Computed values

Compound & System & Theory & Remark & Passivation reaction energy (negative if exothermic) exchanging atoms with hcp Mg and fcc Al (Fermi level at mid-gap of Al0.25Ga0.75N) [eV] \\
\hline
Mg at the site of an aluminum dangling bond with three N neighbours, near the interface of Si$_{3}$N$_{4}$ grown on the polar faces of Al$_{0.25}$Ga$_{0.75}$N & 0.7 Å inside Al$_{0.25}$Ga$_{0.75}$N from interface 1, where its (0001) metal face meets Si$_{3}$N$_{4}$ & HSE & one site in one model; a hybrid's energy for a metal is a doubtful reference; not checked against measurements & 0.82 \\